First-principles data

compound, space group, case, theory, result
VN, P-6m2, "Fe migration by the vacancy mechanism, on V's site, paired with a vacancy of V", RPBE on r2SCAN geometries, Fe magnetic moment at the saddle point 2.31 Bohr magnetons
WN (tungsten mononitride), "Pm-3m, no. 221", iron at the tungsten position, RPBE on r2SCAN geometries, magnetic moment on the Fe atom 2.40 Bohr magnetons
V2N, P-31m, "Fe migration by the vacancy mechanism, on V's site, paired with a vacancy of V", optB86b-vdW on r2SCAN geometries, Fe magnetic moment at the saddle point 0 Bohr magnetons
Os, P63/mmc, "Fe migration by the vacancy mechanism, on Os's site, paired with a vacancy of Os", PBEsol on r2SCAN geometries, local magnetic moment on Fe in the most stable configuration 1.51 Bohr magnetons
Ti3SiC2 (titanium silicon carbide), "P6_3/mmc, no. 194", interstitial iron atom, RPBE on r2SCAN geometries, magnetic moment on the Fe atom 0.97 Bohr magnetons
Ti5Si3 (pentatitanium trisilicide), "P6_3/mcm, no. 193", diffusion of interstitial iron, r²SCAN, Fe magnetic moment at the saddle point 1.85 Bohr magnetons; relaxation volume ΔV_rel at the transition state 11.6 Å³; shortest Fe-Ti interatomic distance at the saddle point 2.31 Å; shortest Fe-Si interatomic distance at the saddle point 2.98 Å